Computed values

Calculations on the indium-vacancy pair (In$_{Hf}$–V$_{O}$) in monoclinic HfO$_2$ (oxygen site having 3 hafnium neighbours, mean distance 2.08 Å, excess of spin-up over spin-down worth 1 μB at charge 0 and 0 μB at charge -1) with DFT-HSE06 (remark: one charge is never the lowest (negative U); such energies were too low in their lab check) yield a vertical emission energy for radiative capture of an electron by the defect in charge state 0 of 0.92 eV and a vertical photoionisation energy for electron release from charge state -1 of 3.91 eV. Calculations on an iron atom occupying a silicon lattice site in beta-Si$_3$N$_4$ (total magnetic moment 4 μB for q = 0 and 5 μB for q = -1) with DFT-HSE06 (remark: the spin is unsure; may be a broken-symmetry spin state; such energies were too low in their lab check) yield a vertical emission energy for radiative capture of an electron by the defect in charge state 0 of 4.30 eV and a vertical optical transition energy for hole ionization at q = 0 of 1.47 eV. With DD-r2SCAN, we obtain for a palladium atom occupying a silicon lattice site in 4H-SiC [P6$_3$mc] (Si(h) site, total magnetization 1 μ_B (q = +1) and 2 μ_B (q = 0)) (remark: such values missed their lab check) a vertical emission energy for radiative capture of an electron by the defect in charge state +1 of 2.15 eV, a vertical photoionisation energy for electron release from charge state 0 of 2.72 eV, a vertical optical emission energy, defect to valence band, charge 0 before capture of 0.79 eV and a vertical optical transition energy for hole ionization at q = +1 of 1.35 eV.